{"compound": "tetragonal Ba2V2Se2OF2", "space_group": "I4/mmm, tetragonal", "system": "[100] axis strained uniaxially by -1.5%", "method": "HSE06", "remark": "not the ground state", "net magnetic moment μ [μB/atom]": 0.7}
{"compound": "Li2ZnThTe4", "space_group": "P2/m", "method": "CAM-B3LYP", "calculated band-gap energy [eV]": 3.6}
{"compound": "orthorhombic Cu2ZnGeTe2S2", "space_group": "Fmm2, orthorhombic", "method": "PBEsol", "ΔHf [eV per atom]": -0.3}
{"compound": "triclinic AgPbBr3", "space_group": "P1, triclinic", "method": "r2SCAN", "highest Γ-point phonon frequency of the simulation cell [1/cm]": 151.5}
{"compound": "CdAlGaSe3Te", "space_group": "P1", "method": "PBEsol", "remark": "without LO-TO splitting", "top zone-centre optical mode [1/cm]": 356}
{"compound": "monoclinic YSc2In3Se6", "space_group": "C2/m, monoclinic", "method": "HSE06", "calculated band-gap energy [eV]": 0.8}
{"compound": "HfSSe", "space_group": "Pmn21", "method": "r²SCAN+D3(BJ)", "ΔHf [eV per atom]": -1.7}
{"compound": "Ta2GaC MAX phase", "system": "(0001) plane strained biaxially by +1.2%", "method": "PBEsol", "volume [Å^3/atom]": 14}